compound; space group; functional; result
Cu1 O1; P42/mmc; r²SCAN; mean Cu spin magnetic moment including the spin polarization it induces 0.82 μ_B
Hf1 Ir1 O6 Y1; P-31c; r²SCAN; mean Ir spin magnetic moment including the spin polarization it induces 1.93 μ_B